Calculated properties

* Pca2₁ HfO$_{2}$ with Si on 3.12% and Sn on 3.12% of the cation sites, stress-free, one quasi-random Hf30SiSnO64 cell, uniform polarization reversal with the polar and spacer layers swapping roles: DFT-LDA (remark: not checked against measurements; another path to the same state is lower) polarization switching barrier 91.0 meV per formula unit
* dried amorphous SiO2, with strained, exposed Si and 1.4 free OH per nm², C atom (bonded to 3 H and C; one of 3 alike) of intact adsorbed (3-aminopropyl)triethoxysilane, coverage 0.69 per nm²: PBEsol ΔSCF on r2SCAN+rVV10 geometries (remark: not checked against measurements; one small patch, and a learned potential made the glass; the surface is metastable, as it has a lower form) core-level C 1s binding-energy shift (relative to C bonded to 3 H and C in gaseous APTES) 0.58 eV
* solid Mg2(C9H20NSi)4 (C9H20NSi has SMILES C[Si](C)(C)[N-]C1CCCCC1), molecular crystal, space group P-1, 1 formula unit per primitive cell: PBE0-D4//rev-vdW-DF2 (remark: the same calculation in rev-vdW-DF2 missed its lab check on differences between like compounds; melting and decomposition are ignored; this method overstates metal-organics' vapor pressures, on average over tenfold; a very soft mode may overstate the entropy and pressure) log10(p$_{vap}$/Pa) at 25 °C -9.8, log10(p$_{vap}$/Pa) at 225 °C 2.4, log10(p$_{vap}$/Pa) at 275 °C 4.1, log10(p$_{vap}$/Pa) at 325 °C 5.5, sublimation temperature T$_{sub}$ at a vapour pressure of 1 mmHg 491 K
* diamond-cubic Ge (Fd-3m), S on Ge's site next to Sn on Ge's site, net spin 0 μB at charge +2 and 1 μB at charge +1: r²SCAN (remark: depends on the cell's size) mass-weighted atomic displacement between the relaxed +2 and +1 charge states 1.03 amu^½ Å, ΔR$_{max}$ between charge states +2 and +1 0.04 Å
* Mo (Im-3m), cleavage through a sheet of Si on Mo sites in the (100) plane, 2.52 Si per nm² or 1 per 4 primitive cells of the plane, neutral cell, cut between atomic planes 1.58 Å apart: r2SCAN+rVV10 on r2SCAN geometries (remark: not checked against measurements; r2SCAN probably overstates the clean faces' magnetism) Griffith work of fracture after relaxation (both fracture surfaces together) 6.93 J/m2
* single Zn adatom at a close-packed step on vicinal Al(100): RPBE (remark: the same calculation in r2SCAN+rVV10 missed its lab check on metal adatoms) ΔE$_{ads}$ at the bottom of the step, from the free atom (negative for exothermic adsorption) -0.766 eV
* VN (P-6m2), F migration by the interstitial mechanism, on the way F takes a site of N and pushes that atom out, in the slowest direction, nearly isotropic: RPBE + harmonic transition-state theory on rescaled r2SCAN geometries and vibrations (remark: not checked against measurements; a lower path may have been missed; most of the impurity would be trapped at vacancies, so a measured diffusivity would be lower) common logarithm of the diffusion constant in m² s⁻¹ at 100 °C -53.4, common logarithm of the diffusion constant in m² s⁻¹ at 400 °C -32.1, common logarithm of the diffusion constant in m² s⁻¹ at 800 °C -22.2, apparent activation energy of the diffusion coefficient at 400 °C 3.55 eV, log₁₀ of the diffusivity prefactor in m²/s at 400 °C -5.5
* first transition state in the aqueous cleavage of the Si-O bond of Si(OSi(OH)3)(OH)2-OSi(OH)3 (a cluster model of SiO2) by water (helped by H3PO4), 3 further explicit waters, etchant at 1 mol/L, associative path; at this point: Si-O forms: ωB97M-V/SMD//B3LYP-D4 bond order (Wiberg) of the Si–O linkage to the departing fragment 0.70, IAO partial charge of the central Si 1.92 e, net atomic charge of the leaving O from IAO population analysis -1.01 e, Wiberg bond order of the Si–O bond being formed 0.21
* gas-phase channel e⁻ + WOCl$_{4}$·C5H5N → WOCl$_{3}$·C5H5N + Cl⁺ + 2 e⁻, py: pyridine: B2GP-PLYP-D3(BJ)//ωB97X-D3(BJ) (remark: not checked against measurements) thermochemical threshold E$_{th}$(0 K) 15.47 eV
* amorphous Al2O3 with 7.2 OH per nm², N atom (bonded to C and W) of intact adsorbed W(NtBu)2(NMe2)2, coverage 0.45 per nm²: HSE06 ΔSCF on r2SCAN+rVV10 geometries (remark: not checked against measurements; one small patch, and a learned potential made the glass; the surface is metastable, as it has a lower form; at best metastable, as a reacted form is lower) core-level N 1s binding-energy shift (relative to N bonded to C and W in gaseous W(NtBu)2(NMe2)2) 0.74 eV
* dissociation of adsorbed SiH$_{2}$Cl$_{2}$ into SiHCl$_{2}$* and H* on Si-terminated TaSi$_{2}$(10$\bar{1}$2) bearing 3.9 N(CH$_{3}$)$_{2}$ per nm², 1.53 nm² cell: rev-vdW-DF2 (remark: this method missed its lab check on clean surfaces' barriers; the layer rearranges into a higher form than its reference, and a lower one may exist; getting through the layer probably has a higher barrier; it binds differently on the clean surface) change in apparent activation energy relative to the clean surface, both measured from the gas phase 0.68 eV
* monoclinic ZrO$_{2}$ (P2$_{1}$/c), Si–N defect pair ($\mathrm{Si_{Zr}}$–$\mathrm{N_{O}}$), charge +2, spin 1/2, on the O site with 3 Zr at a mean 2.09 Å, about C1 symmetry, nucleus: Si with 4 O at 1.71 to 1.79 Å and 1 N at 1.84 Å, part of the defect, 1.84 Å from the atom with the most spin: HSE (remark: the isotropic part lacks core polarization) eigenvalue of A(²⁹Si) closest to zero 22.2 MHz, middle principal silicon-29 HFC value by magnitude 24.1 MHz, largest-magnitude principal value of the ²⁹Si hyperfine tensor 24.8 MHz
* pristine (001) facet of monoclinic-phase HfO$_{2}$, ordered monolayer of the phosphonic acid C6H6F9O3P (R-PO(OH)2 → RPO3H* + H*, R = 1H,1H,2H,2H-perfluorohexyl, H* on a surface anion), 3.79 molecules per nm², 1 per cell: rev-vdW-DF2 (remark: this kind of calculation missed its lab check) adlayer thickness from the outermost atom of the uncoated surface to that of the adsorbates, disregarding hydrogen 9.6 Å
* zinc-blende SiC, H–B defect pair ($\mathrm{H_{i}}$–$\mathrm{B_{C}}$), 3C polytype, charge +1, spin 1/2, about C2v symmetry, nucleus: C with 4 Si at 1.88 to 1.90 Å, 3.1 Å from the atom with the most spin, mean of 2 alike: PBEsol on HSE06 geometries (remark: probably depends on the cell's size) ¹³C Fermi contact term a 4.85 MHz, dipolar part of the ¹³C hyperfine interaction, (A∥ − A$_{iso}$)/2 5.75 MHz, net spin within the atom's Voronoi cell 0.053 electrons
* aqueous scission of the Ge-Ge bond in Ge(OH)-Ge by OH⁻ at the corner of a 10-atom germanium cage terminated with H, a cluster model of Ge (111), 3 further explicit waters, etchant at 1 mol/L, direct path with no adduct: r2SCAN-D4/SMD//B3LYP-D4 (remark: this method missed its lab check; the vibrations don't confirm a saddle) relative Gibbs free energy of TS1 (Ge-O bond making, Ge-Ge bond breaking, 25 °C, separated reactants = 0) 70.0 kJ mol⁻¹
* tin interstitial in amorphous Ru$_{70}$Ta$_{30}$, relaxed from the largest voids, mean over sites: RPBE on r2SCAN geometries (remark: not checked against measurements; a learned potential made the glass) E$_{sol}$ (ref. bulk Sn) 0.41 eV, saddle-point solution energy of the lowest-barrier hop vs. bulk Sn 2.08 eV
* ZnO, Ga–Ag defect pair ($\mathrm{Ga_{Zn}}$–$\mathrm{Ag_{Zn}}$), charge +1, spin 1/2, about C1 symmetry, nucleus: O with 3 Zn at 1.97 to 1.99 Å and 1 Ag at 2.15 Å, 2.15 Å from the atom with the most spin: HSE smallest-magnitude principal value of the ¹⁷O hyperfine tensor -15.0 MHz, oxygen-17 hyperfine interaction tensor eigenvalue with the middle absolute value -15.1 MHz, ¹⁷O principal hyperfine coupling constant (largest in magnitude) -124 MHz, core contribution to the ¹⁷O Fermi contact term 31.1 MHz
* reaction of SiH$_{2}$ClN(CH$_{3}$)$_{2}$ with HCl to form SiHCl$_{2}$N(CH$_{3}$)$_{2}$ and H$_{2}$ in the gas phase: r2SCAN-D4//ωB97X-D3(BJ) reaction enthalpy ΔH$_{r}$ (298 K) -93.3 kJ mol⁻¹
* TiSi (Pnma), free-standing 1.95 nm thick (100) film, 24 atomic layers, both faces Ti-terminated and cut 0.86 Å above the next Si layer, 300 K, current along [001]: r²SCAN (remark: not checked against measurements; very sensitive to the Fermi level) ballistic conductance per unit width at E − E$_{F}$ = -0.2 eV 7.98 G₀/nm, ballistic conductance per unit width at E − E$_{F}$ = -0.1 eV 5.69 G₀/nm, ballistic conductance per unit width at E − E$_{F}$ = +0.1 eV 7.26 G₀/nm, ballistic conductance per unit width at E − E$_{F}$ = +0.2 eV 7.66 G₀/nm
* CuAu-type In$_{0.5}$Ga$_{0.5}$As, As-on-Ga antisite, net spin 0 μB at charge +2 and 1 μB at charge +1: HSE (2+/+) defect level above the top of the valence band 0.28 eV, (2+/+) defect level below the bottom of the conduction band 0.35 eV
* interstitial H in amorphous Ga-Sn oxide (Ga:Sn = 1:1): HISS (remark: a learned potential made the glass; leaves out levels buried in the valence band) standard deviation over sites of the occupied Kohn-Sham level of H, charge -1 0.26 eV
* amorphous gallium-zinc oxide (2:1 Ga:Zn), Ga atom (bonded to 5 O; 3.87 Å from the defect) at an O vacancy with one H 3.5 Å away (charge -1; as H on metal; the missing O was bonded to 2 Ga and 1 Zn; the metals nearest to the vacant site are Ga at 1.3 Å, Ga at 1.8 Å, Zn at 2.1 Å, Ga at 3.2 Å and Ga at 3.5 Å): HSE06 on r2SCAN geometries (remark: such values missed their lab check; a learned potential made the glass; metals trap two of the electrons) ⁷¹Ga C_Q 21.1 MHz
* reaction Ir(EtCp)(cod)* + H* → Ir(cod)* + EtCpH* on Ir(211) precovered with 5.5 H per nm², 1.82 nm² cell, EtCpH: 1-ethylcyclopentadiene, cod: 1,5-cyclooctadiene: rev-vdW-DF2 (remark: this method missed its lab check on clean surfaces' barriers; an adsorbate's ring lies on the surface, and has nearly left its metal; the barrier may be far too high, as the path may not begin at the reactant's lowest pose; the barrier may be too low, as DFT didn't follow the whole path; only an estimate, as no saddle converged) transition-state energy relative to the separately adsorbed reactants 2.63 eV
* amorphous gallium-zinc oxide (1:5 Ga:Zn), O atom (neighbours Ga at 1.80 Å (which has 3 O), Ga at 1.86 Å (4 O), Zn at 1.99 Å (4 O); 2.76 Å from the defect) at an O vacancy (charge +2; the missing O was bonded to 2 Ga and 1 Zn; nearest metals Ga at 2.1 Å, Zn at 2.6 Å, Zn at 3.0 Å, Ga at 3.3 Å and Zn at 3.4 Å), 1 eV broadening, energy scale calibrated to ZnO's measured peak: LAK with a full core hole on r2SCAN geometries (remark: not checked against measurements; a learned potential made the glass) σ$_{peak}$ (O K-edge absorption, 1st of 3 peaks) 0.65 Mb, peak absorption cross section at the oxygen K edge (2nd peak out of 3) 0.99 Mb, σ$_{abs}$ at the 3rd of 3 O K-edge peaks 0.43 Mb
* MgO, Na–Na defect pair ($\mathrm{Na_{Mg}}$–$\mathrm{Na_{Mg}}$), charge -1, spin 1/2, about C2v symmetry, nucleus: O with 6 Mg at 2.11 to 2.19 Å, 2.64 Å from the atom with the most spin: HSE (remark: HSE06, which gave the structure, may spread the hole too far) isotropic ¹⁷O HFCC -22.5 MHz, ¹⁷O dipolar hyperfine coupling T (A∥ = a$_{iso}$ + 2T) -32.6 MHz, ¹⁷O NQCC -3.83 MHz, η$_{EFG}$ 0.14, net spin within the atom's Voronoi cell 0.198 electrons, net s-electron spin within the atom's projector augmented-wave sphere 0.004 electrons
* Ni$_{3}$Al (Pm$\bar{3}$m), randomly placed Al atoms on Ni sites, 12.0 per 100 lattice sites, or 16% of the Ni sites, begun with parallel moments: GGA-PBEsol smallest nearest-neighbour separation between aluminum atoms 2.51 Å, minimum Al–Ni nearest-neighbor distance 2.32 Å, smallest nearest-neighbour separation between nickel atoms 2.40 Å
* In-Ga-Zn oxide (amorphous, 2:3:1 metal atomic ratio), O atom (bonded to 2 In, 1 Ga and 1 Zn; 3.10 Å from the defect) at an O vacancy (charge +2; the missing O was bonded to 2 In and 2 Ga; nearest metals Ga at 2.4 Å, In at 2.5 Å, Ga at 2.6 Å, In at 2.9 Å and In at 3.6 Å): LAK on r2SCAN geometries (remark: such values missed their lab check; a learned potential made the glass) ¹⁷O quadrupole coupling constant (C_Q) -2.58 MHz
* ZrSi$_{2}$ (Cmcm), migration of the Ga interstitial, axes c < a < b: r²SCAN q$_{Bader}$(Ga) at the transition state -0.30 e, magnetic moment of Ga at the transition state 0 μB, V$_{rel}$ (saddle point) 20.4 Å³, shortest Ga-Si interatomic distance at the saddle point 2.32 Å, shortest Ga-Zr interatomic distance at the saddle point 2.69 Å
* aqueous cleavage of the Si-H bond of Si-H at a corner of a ten-atom cage cut from silicon and capped with H, as on a (111) face (a cluster model of silicon) by NH2O⁻, 3 further explicit waters, etchant at 1 mol/L, associative path: LC-ωPBE-D3(BJ)/SMD//B3LYP-D4 (remark: this method missed its lab check) Gibbs energy ΔG of the post-reactive complex relative to the reactants at infinite separation (25 °C) 8.7 kJ mol⁻¹
* ZrO2/SiO2 on Si(001), O atom (bonded to 2 Si at 1.60 to 1.68 Å with an angle of 146°; 2.5 Å from the defect's centre; at the Si/SiO2 interface at the channel's upper face) at interstitial H (charge +1; 0.9 Å into the Si from the Si/SiO2 interface at the channel's upper face) in a stack: r2SCAN ΔSCF on HSE06 geometries (remark: atoms' shifts narrowly missed their lab check; one small model of the interface) defect-induced shift in the O 1s binding energy of the same atom 0.93 eV
* clean (100) surface of copper, band of the rock of CH3 bonded to N (the 2nd highest in wavenumber of 4 such; one mode per cell) at the reacting site after the step SiMe3(NMe2) → SiMe3* + NMe2*, 1.0 nm² cell: GGA-PBEsol (remark: not checked against measurements; the product may have lower forms) infrared intensity I$_{⊥}$ (per cell, field perpendicular to the surface plane) 0.0 km/mol
* β-Si3N4(0001) with 6.0 NH2 and 6.0 NH per nm², reaction N-H* + SnMe4 → N-SnMe3* + CH4 (first ligand exchange), 1.50 nm² cell: r2SCAN+rVV10 calculated thin-slab band gap with surface states for the starting surface 3.70 eV, calculated thin-slab band gap with surface states for the activated complex 3.53 eV, calculated thin-slab band gap with surface states for the product surface after any gaseous product has desorbed 3.59 eV